Relaxed structures from a DFT study of Pd on Pt's site at the 1/2⟨110⟩ 60° dislocation in Pt (Fm-3m)

They can include metastable forms and reference structures, such as a clean host or a free molecule. Learned potentials proposed many of the starting structures, and made any amorphous part.

The defect in the dipole's cell (PdPt629), relaxed in PBEsol with the first 423 atoms held:
630
Lattice="42.2779 0 -0.6929 1.1936 27.1104 0.6847 0 0 8.3149" pbc="T T T"
Pt 19.886 1.14 -0.294
Pt 26.504 3.087 -0.287
Pt 40.86 10.074 -0.264
Pt 42.398 12.442 -0.335
Pt 14.929 1.365 -0.198
Pt 28.166 5.28 -0.194
Pt 23.306 5.441 -0.23
Pt 25.012 7.633 -0.173
Pt 39.349 7.726 -0.17
Pt 31.406 2.979 -0.138
Pt 41.211 3.319 -0.053
Pt 33.006 5.25 -0.098
Pt 37.839 5.403 -0.083
Pt 29.799 7.508 -0.136
Pt 34.577 7.553 -0.115
Pt 39.685 1.034 0.012
Pt 36.293 3.096 -0.031
Pt 6.497 8.136 0.16
Pt 19.104 19.406 0.208
Pt 3.283 10.302 0.276
Pt 1.832 7.935 0.397
Pt 19.376 26.111 0.375
Pt 3.902 3.552 0.641
Pt 0.425 5.613 0.55
Pt 2.385 1.282 0.67
Pt 5.384 5.79 0.67
Pt 7.409 1.505 0.841
Pt 42.799 23.824 0.782
Pt 22.359 1.022 1.047
Pt 17.409 1.259 1.143
Pt 24.053 3.176 1.091
Pt 40.049 12.33 1.115
Pt 41.607 14.702 1.062
Pt 12.444 1.446 1.191
Pt 28.954 3.017 1.151
Pt 19.124 3.394 1.151
Pt 9.064 3.68 1.159
Pt 30.59 5.237 1.244
Pt 25.738 5.352 1.16
Pt 20.866 5.542 1.173
Pt 15.929 5.752 1.247
Pt 27.405 7.556 1.227
Pt 22.625 7.728 1.214
Pt 41.734 7.829 1.162
Pt 38.498 9.97 1.181
Pt 33.849 3.011 1.324
Pt 14.135 3.605 1.255
Pt 35.419 5.313 1.308
Pt 40.266 5.507 1.277
Pt 10.762 5.854 1.346
Pt 32.19 7.507 1.269
Pt 36.963 7.631 1.253
Pt 17.899 7.949 1.26
Pt 13.284 8.148 1.343
Pt 19.616 10.17 1.302
Pt 37.2 0.908 1.405
Pt 42.171 1.156 1.377
Pt 38.747 3.204 1.353
Pt 8.763 8.133 1.436
Pt 14.958 10.408 1.369
Pt 21.236 12.392 1.36
Pt 16.558 12.638 1.411
Pt 2.049 26.11 1.411
Pt 7.009 26.345 1.436
Pt 10.299 10.499 1.458
Pt 11.866 12.784 1.473
Pt 18.149 14.861 1.467
Pt 13.451 15.044 1.499
Pt 8.742 15.061 1.545
Pt 19.773 17.083 1.526
Pt 15.062 17.283 1.539
Pt 10.327 17.362 1.539
Pt 7.154 19.589 1.536
Pt 3.893 21.74 1.505
Pt 8.726 21.892 1.52
Pt 5.439 24.047 1.453
Pt 5.625 10.413 1.583
Pt 7.17 12.741 1.56
Pt 4.032 14.919 1.631
Pt 5.595 17.263 1.58
Pt 2.381 19.417 1.591
Pt 16.719 19.502 1.596
Pt 11.931 19.631 1.558
Pt 13.566 21.857 1.617
Pt 10.327 24.161 1.561
Pt 4.186 8.041 1.68
Pt 0.937 10.184 1.742
Pt 2.468 12.557 1.679
Pt 0.869 17.07 1.684
Pt 18.426 21.693 1.653
Pt 20.14 23.853 1.695
Pt 15.229 24.049 1.711
Pt 21.849 25.993 1.715
Pt 11.971 26.372 1.709
Pt 16.908 26.219 1.792
Pt 2.878 5.714 1.933
Pt 1.406 3.435 2.005
Pt 4.893 1.414 2.082
Pt 41.839 25.987 2.124
Pt 6.46 3.672 2.175
Pt 42.273 19.314 2.337
Pt 42.398 12.442 2.437
Pt 19.886 1.14 2.478
Pt 9.943 1.492 2.474
Pt 26.504 3.087 2.484
Pt 21.594 3.28 2.498
Pt 23.306 5.441 2.541
Pt 40.859 10.074 2.507
Pt 14.929 1.365 2.573
Pt 31.406 2.979 2.634
Pt 16.637 3.508 2.587
Pt 28.166 5.28 2.577
Pt 18.411 5.65 2.59
Pt 8.079 5.824 2.644
Pt 29.799 7.508 2.636
Pt 25.012 7.633 2.599
Pt 39.349 7.726 2.602
Pt 20.252 7.835 2.617
Pt 36.293 3.096 2.741
Pt 41.211 3.319 2.719
Pt 11.615 3.668 2.662
Pt 33.006 5.25 2.674
Pt 37.839 5.403 2.688
Pt 13.394 5.828 2.683
Pt 34.577 7.553 2.657
Pt 15.576 8.061 2.684
Pt 21.955 10.049 2.667
Pt 17.285 10.295 2.717
Pt 39.685 1.034 2.783
Pt 11.017 8.177 2.773
Pt 12.629 10.482 2.798
Pt 18.898 12.518 2.77
Pt 14.214 12.732 2.826
Pt 2.986 23.939 2.84
Pt 4.534 26.236 2.789
Pt 6.497 8.136 2.932
Pt 7.97 10.47 2.898
Pt 9.519 12.784 2.899
Pt 15.803 14.967 2.87
Pt 11.096 15.078 2.904
Pt 17.423 17.193 2.923
Pt 7.96 17.331 2.938
Pt 12.695 17.344 2.923
Pt 4.767 19.512 2.939
Pt 9.541 19.634 2.925
Pt 1.466 21.637 2.916
Pt 6.312 21.83 2.886
Pt 11.142 21.902 2.95
Pt 7.883 24.131 2.87
Pt 9.486 26.403 2.935
Pt 3.283 10.302 3.048
Pt 4.817 12.664 3.001
Pt 6.387 15.004 2.968
Pt 3.231 17.173 3.01
Pt 19.104 19.406 2.98
Pt 14.325 19.58 2.967
Pt 15.994 21.783 3.035
Pt 12.779 24.121 3.044
Pt 1.679 14.814 3.077
Pt 17.681 23.958 3.103
Pt 19.376 26.111 3.147
Pt 1.832 7.935 3.169
Pt 14.443 26.308 3.173
Pt 0.425 5.613 3.322
Pt 2.385 1.282 3.441
Pt 3.902 3.552 3.412
Pt 5.385 5.79 3.442
Pt 7.409 1.505 3.613
Pt 42.799 23.824 3.553
Pt 22.359 1.022 3.818
Pt 41.607 14.702 3.833
Pt 17.409 1.259 3.915
Pt 28.954 3.017 3.923
Pt 24.053 3.176 3.863
Pt 19.124 3.394 3.923
Pt 9.064 3.68 3.931
Pt 25.738 5.352 3.931
Pt 20.866 5.543 3.944
Pt 41.734 7.829 3.933
Pt 40.049 12.33 3.886
Pt 12.444 1.446 3.963
Pt 14.135 3.605 4.027
Pt 30.59 5.237 4.016
Pt 40.266 5.507 4.048
Pt 15.929 5.752 4.018
Pt 32.19 7.507 4.04
Pt 27.405 7.556 3.998
Pt 36.963 7.631 4.025
Pt 22.625 7.728 3.986
Pt 17.9 7.949 4.032
Pt 38.498 9.97 3.953
Pt 42.171 1.156 4.149
Pt 33.849 3.011 4.096
Pt 38.747 3.204 4.125
Pt 35.419 5.313 4.079
Pt 10.763 5.854 4.118
Pt 13.284 8.148 4.114
Pt 19.616 10.17 4.074
Pt 14.958 10.408 4.14
Pt 21.236 12.392 4.132
Pt 37.2 0.908 4.177
Pt 8.763 8.133 4.208
Pt 10.299 10.499 4.23
Pt 16.558 12.638 4.183
Pt 11.866 12.784 4.245
Pt 18.149 14.861 4.239
Pt 5.439 24.047 4.225
Pt 2.049 26.11 4.182
Pt 7.009 26.345 4.208
Pt 7.17 12.741 4.331
Pt 13.451 15.044 4.271
Pt 8.742 15.061 4.316
Pt 19.773 17.083 4.298
Pt 15.062 17.283 4.311
Pt 10.327 17.362 4.311
Pt 7.153 19.589 4.308
Pt 11.931 19.631 4.33
Pt 3.893 21.74 4.277
Pt 8.726 21.892 4.292
Pt 10.327 24.161 4.332
Pt 5.625 10.413 4.355
Pt 2.468 12.557 4.45
Pt 4.032 14.919 4.403
Pt 5.595 17.263 4.352
Pt 2.381 19.417 4.362
Pt 16.719 19.502 4.367
Pt 18.426 21.693 4.425
Pt 13.566 21.857 4.389
Pt 4.186 8.041 4.452
Pt 0.937 10.184 4.514
Pt 0.869 17.07 4.456
Pt 20.14 23.853 4.467
Pt 15.229 24.049 4.482
Pt 21.849 25.992 4.487
Pt 11.971 26.372 4.48
Pt 16.908 26.219 4.564
Pt 2.878 5.714 4.705
Pt 1.406 3.435 4.777
Pt 4.894 1.414 4.854
Pt 6.46 3.672 4.947
Pt 41.839 25.987 4.895
Pt 42.273 19.314 5.109
Pt 19.886 1.14 5.25
Pt 9.943 1.492 5.246
Pt 42.398 12.442 5.208
Pt 14.929 1.365 5.345
Pt 26.504 3.087 5.256
Pt 21.594 3.28 5.27
Pt 28.166 5.28 5.349
Pt 23.306 5.441 5.313
Pt 40.859 10.074 5.279
Pt 31.406 2.979 5.406
Pt 16.638 3.508 5.359
Pt 11.615 3.668 5.433
Pt 33.006 5.25 5.445
Pt 18.412 5.65 5.362
Pt 8.079 5.824 5.416
Pt 29.799 7.508 5.408
Pt 25.012 7.633 5.37
Pt 34.577 7.553 5.428
Pt 39.349 7.726 5.373
Pt 20.252 7.835 5.389
Pt 21.955 10.049 5.439
Pt 36.293 3.096 5.513
Pt 41.211 3.319 5.491
Pt 37.839 5.403 5.46
Pt 13.394 5.828 5.455
Pt 15.576 8.061 5.456
Pt 11.017 8.177 5.545
Pt 17.285 10.295 5.489
Pt 18.898 12.518 5.542
Pt 39.685 1.034 5.555
Pt 12.629 10.482 5.569
Pt 14.214 12.732 5.597
Pt 15.803 14.967 5.641
Pt 2.986 23.939 5.612
Pt 7.883 24.131 5.642
Pt 4.534 26.236 5.56
Pt 6.497 8.136 5.703
Pt 7.97 10.47 5.67
Pt 9.519 12.784 5.67
Pt 6.387 15.004 5.739
Pt 11.096 15.078 5.675
Pt 17.423 17.193 5.695
Pt 7.96 17.331 5.71
Pt 12.695 17.344 5.695
Pt 4.767 19.512 5.711
Pt 9.541 19.634 5.697
Pt 14.325 19.58 5.739
Pt 1.465 21.637 5.688
Pt 6.312 21.83 5.658
Pt 11.142 21.902 5.722
Pt 9.486 26.403 5.706
Pt 3.283 10.302 5.819
Pt 4.817 12.664 5.772
Pt 1.679 14.814 5.848
Pt 3.231 17.173 5.782
Pt 19.104 19.406 5.751
Pt 15.994 21.783 5.807
Pt 12.779 24.121 5.815
Pt 1.832 7.935 5.94
Pt 17.68 23.958 5.875
Pt 19.376 26.111 5.919
Pt 14.443 26.308 5.944
Pt 0.425 5.613 6.093
Pt 2.385 1.282 6.213
Pt 3.902 3.552 6.184
Pt 5.385 5.79 6.213
Pt 42.799 23.824 6.325
Pt 7.409 1.505 6.384
Pt 22.359 1.022 6.59
Pt 24.053 3.176 6.634
Pt 41.607 14.702 6.605
Pt 17.409 1.259 6.687
Pt 12.444 1.446 6.735
Pt 28.954 3.017 6.695
Pt 19.124 3.394 6.695
Pt 9.064 3.68 6.702
Pt 25.738 5.352 6.703
Pt 20.866 5.543 6.716
Pt 41.734 7.829 6.705
Pt 38.498 9.97 6.725
Pt 40.049 12.33 6.658
Pt 14.135 3.605 6.798
Pt 30.59 5.237 6.788
Pt 40.266 5.507 6.82
Pt 15.929 5.752 6.79
Pt 32.19 7.507 6.812
Pt 27.405 7.556 6.77
Pt 36.963 7.631 6.797
Pt 22.625 7.728 6.758
Pt 17.9 7.949 6.803
Pt 19.616 10.17 6.846
Pt 37.2 0.908 6.948
Pt 42.171 1.156 6.921
Pt 33.849 3.011 6.867
Pt 38.747 3.204 6.897
Pt 35.419 5.313 6.851
Pt 10.762 5.854 6.889
Pt 13.284 8.148 6.886
Pt 14.958 10.408 6.912
Pt 21.236 12.392 6.904
Pt 8.763 8.133 6.98
Pt 10.299 10.499 7.002
Pt 16.558 12.638 6.954
Pt 11.866 12.784 7.017
Pt 18.149 14.861 7.011
Pt 13.451 15.044 7.042
Pt 3.893 21.74 7.048
Pt 5.439 24.047 6.996
Pt 2.049 26.11 6.954
Pt 7.009 26.345 6.979
Pt 5.625 10.413 7.126
Pt 7.17 12.741 7.103
Pt 8.742 15.061 7.088
Pt 19.773 17.083 7.07
Pt 5.595 17.263 7.123
Pt 15.062 17.283 7.083
Pt 10.327 17.362 7.083
Pt 2.381 19.417 7.134
Pt 16.719 19.502 7.139
Pt 7.153 19.589 7.08
Pt 11.931 19.631 7.101
Pt 8.726 21.892 7.063
Pt 10.327 24.161 7.104
Pt 4.186 8.041 7.224
Pt 2.468 12.557 7.222
Pt 4.032 14.919 7.174
Pt 0.869 17.07 7.227
Pt 18.426 21.693 7.196
Pt 13.566 21.857 7.16
Pt 20.14 23.853 7.239
Pt 0.937 10.184 7.286
Pt 15.229 24.049 7.254
Pt 21.849 25.992 7.259
Pt 16.908 26.219 7.336
Pt 11.971 26.372 7.252
Pt 1.406 3.435 7.549
Pt 2.878 5.714 7.477
Pt 4.893 1.414 7.625
Pt 6.46 3.672 7.718
Pt 41.839 25.987 7.667
Pt 42.273 19.314 7.88
Pt 9.943 1.492 8.018
Pt 21.594 3.28 8.042
Pt 16.637 3.508 8.131
Pt 18.411 5.65 8.134
Pt 11.615 3.668 8.205
Pt 8.079 5.824 8.187
Pt 13.393 5.828 8.227
Pt 20.252 7.835 8.16
Pt 15.576 8.061 8.227
Pt 21.955 10.049 8.211
Pt 11.017 8.177 8.317
Pt 17.285 10.295 8.261
Pt 12.629 10.482 8.341
Pt 18.898 12.518 8.314
Pt 4.533 26.236 8.332
Pt 7.97 10.47 8.442
Pt 14.214 12.732 8.369
Pt 9.519 12.784 8.442
Pt 15.803 14.967 8.413
Pt 11.096 15.078 8.447
Pt 6.312 21.83 8.429
Pt 2.986 23.939 8.384
Pt 7.883 24.131 8.414
Pt 4.817 12.664 8.544
Pt 6.387 15.004 8.511
Pt 17.423 17.193 8.467
Pt 7.96 17.331 8.482
Pt 12.695 17.344 8.467
Pt 4.767 19.512 8.483
Pt 9.541 19.634 8.468
Pt 14.325 19.58 8.511
Pt 1.465 21.637 8.46
Pt 11.142 21.902 8.493
Pt 9.485 26.403 8.478
Pt 1.679 14.814 8.62
Pt 3.231 17.173 8.554
Pt 15.994 21.783 8.578
Pt 17.68 23.958 8.647
Pt 12.779 24.121 8.587
Pt 14.443 26.308 8.716
Pt 24.826 0.914 -0.369
Pt 29.761 0.767 -0.284
Pt 39.259 14.588 -0.259
Pt 36.133 9.88 -0.16
Pt 37.696 12.226 -0.211
Pt 31.403 9.779 -0.118
Pt 26.667 9.852 -0.117
Pt 28.279 12.093 -0.078
Pt 32.986 12.083 -0.125
Pt 29.862 14.359 -0.053
Pt 34.555 14.405 -0.14
Pt 34.725 0.798 -0.012
Pt 23.578 12.271 -0.045
Pt 25.169 14.496 0.01
Pt 31.424 16.649 -0.039
Pt 32.947 19.007 -0.021
Pt 20.49 14.74 0.061
Pt 26.768 16.725 0.05
Pt 22.111 16.962 0.119
Pt 28.436 18.981 0.079
Pt 31.014 21.291 0.085
Pt 23.827 19.184 0.161
Pt 25.819 21.381 0.172
Pt 20.867 21.591 0.249
Pt 27.609 23.524 0.163
Pt 29.291 25.69 0.233
Pt 32.681 23.471 0.272
Pt 22.613 23.738 0.269
Pt 24.326 25.873 0.278
Pt 34.329 25.64 0.586
Pt 36.347 21.351 0.758
Pt 37.831 23.59 0.783
Pt 39.348 25.862 0.753
Pt 41.306 21.53 0.871
Pt 27.29 0.826 1.024
Pt 39.894 19.208 1.021
Pt 38.442 16.844 1.142
Pt 35.341 12.14 1.224
Pt 36.909 14.481 1.19
Pt 32.248 0.739 1.262
Pt 29.035 9.794 1.27
Pt 33.769 9.812 1.254
Pt 24.306 9.941 1.271
Pt 30.632 12.062 1.288
Pt 25.926 12.167 1.323
Pt 32.209 14.355 1.294
Pt 33.752 16.675 1.293
Pt 35.222 19.008 1.254
Pt 27.514 14.404 1.366
Pt 22.829 14.614 1.423
Pt 29.098 16.657 1.393
Pt 30.699 18.964 1.413
Pt 24.44 16.837 1.475
Pt 26.145 19.071 1.51
Pt 28.357 21.303 1.504
Pt 30.121 23.473 1.537
Pt 21.477 19.299 1.577
Pt 33.652 21.317 1.556
Pt 23.325 21.483 1.603
Pt 25.101 23.623 1.603
Pt 26.806 25.766 1.62
Pt 31.791 25.651 1.726
Pt 35.273 23.471 2.024
Pt 36.841 25.729 2.113
Pt 40.326 23.708 2.188
Pt 38.853 21.428 2.261
Pt 24.826 0.914 2.403
Pt 40.79 16.96 2.448
Pt 29.761 0.767 2.488
Pt 39.259 14.588 2.512
Pt 37.534 19.103 2.505
Pt 36.134 9.88 2.612
Pt 32.986 12.08 2.647
Pt 37.696 12.226 2.561
Pt 34.556 14.404 2.632
Pt 36.099 16.731 2.607
Pt 31.402 9.778 2.654
Pt 26.667 9.853 2.654
Pt 28.278 12.094 2.694
Pt 23.578 12.271 2.726
Pt 29.862 14.357 2.719
Pt 31.426 16.644 2.734
Pt 34.724 0.798 2.759
Pt 25.169 14.496 2.781
Pt 20.49 14.74 2.832
Pt 26.768 16.726 2.824
Pt 28.439 18.985 2.848
Pt 32.952 19.009 2.754
Pt 30.977 21.281 2.849
Pt 22.11 16.962 2.891
Pt 23.829 19.184 2.934
Pt 25.812 21.382 2.945
Pt 27.603 23.524 2.937
Pt 20.866 21.592 3.021
Pt 32.669 23.463 3.043
Pt 22.612 23.738 3.041
Pt 29.288 25.688 3.006
Pt 24.326 25.873 3.049
Pt 34.325 25.638 3.357
Pt 36.346 21.352 3.529
Pt 39.348 25.862 3.524
Pt 41.306 21.53 3.643
Pt 37.831 23.59 3.554
Pt 27.29 0.826 3.795
Pt 39.893 19.209 3.791
Pt 38.442 16.844 3.913
Pt 32.248 0.739 4.033
Pt 29.035 9.794 4.042
Pt 33.769 9.812 4.026
Pt 24.306 9.941 4.042
Pt 35.341 12.14 3.996
Pt 36.909 14.481 3.962
Pt 35.226 19.006 4.025
Pt 30.632 12.063 4.06
Pt 25.926 12.167 4.095
Pt 27.515 14.405 4.138
Pt 32.208 14.357 4.064
Pt 33.753 16.675 4.066
Pt 22.829 14.614 4.194
Pt 29.098 16.658 4.168
Pt 24.44 16.837 4.247
Pt 30.7 18.965 4.195
Pt 26.146 19.072 4.28
Pt 21.477 19.299 4.348
Pt 28.359 21.303 4.281
Pt 33.658 21.318 4.328
Pt 30.121 23.472 4.308
Pt 23.325 21.484 4.375
Pt 25.101 23.623 4.377
Pt 26.806 25.766 4.393
Pt 31.791 25.65 4.497
Pt 35.278 23.473 4.795
Pt 36.843 25.73 4.884
Pt 38.853 21.428 5.033
Pt 40.326 23.708 4.96
Pt 24.826 0.914 5.174
Pt 40.79 16.96 5.219
Pt 29.761 0.767 5.259
Pt 37.696 12.225 5.332
Pt 39.259 14.588 5.284
Pt 37.538 19.102 5.278
Pt 31.403 9.779 5.426
Pt 26.667 9.852 5.426
Pt 36.134 9.88 5.384
Pt 32.986 12.083 5.42
Pt 34.556 14.405 5.404
Pt 36.099 16.732 5.379
Pt 34.725 0.799 5.53
Pt 28.279 12.094 5.465
Pt 23.578 12.271 5.497
Pt 29.862 14.36 5.491
Pt 31.424 16.652 5.508
Pt 32.951 19.01 5.525
Pt 25.169 14.496 5.553
Pt 20.49 14.74 5.604
Pt 26.769 16.725 5.596
Pt 28.44 18.981 5.621
Pt 31.018 21.29 5.614
Pt 22.111 16.962 5.662
Pt 23.827 19.184 5.706
Pt 25.821 21.381 5.718
Pt 27.609 23.523 5.711
Pt 20.868 21.592 5.793
Pt 32.683 23.471 5.816
Pt 22.613 23.738 5.813
Pt 29.291 25.689 5.779
Pt 24.327 25.873 5.821
Pt 34.33 25.641 6.129
Pt 36.347 21.349 6.301
Pt 37.832 23.59 6.326
Pt 39.349 25.862 6.296
Pt 41.306 21.53 6.414
Pt 27.29 0.827 6.567
Pt 39.895 19.208 6.563
Pt 36.909 14.481 6.734
Pt 38.442 16.843 6.685
Pt 32.249 0.74 6.805
Pt 29.035 9.794 6.813
Pt 33.769 9.812 6.797
Pt 24.306 9.941 6.814
Pt 30.632 12.065 6.832
Pt 35.341 12.141 6.767
Pt 32.207 14.365 6.836
Pt 33.751 16.679 6.837
Pt 35.22 19.007 6.799
Pt 25.925 12.166 6.867
Pt 27.512 14.399 6.909
Pt 29.099 16.659 6.938
Pt 22.829 14.614 6.966
Pt 24.44 16.838 7.018
Pd 30.694 18.975 6.962
Pt 28.391 21.298 7.049
Pt 26.151 19.072 7.051
Pt 21.476 19.299 7.12
Pt 33.654 21.314 7.099
Pt 23.329 21.484 7.146
Pt 30.132 23.467 7.079
Pt 25.103 23.623 7.147
Pt 26.807 25.766 7.164
Pt 31.792 25.652 7.268
Pt 35.277 23.47 7.567
Pt 40.326 23.708 7.732
Pt 36.843 25.73 7.656
Pt 38.854 21.428 7.804
Pt 40.79 16.96 7.991
Pt 37.537 19.103 8.048
Pt 36.099 16.733 8.151
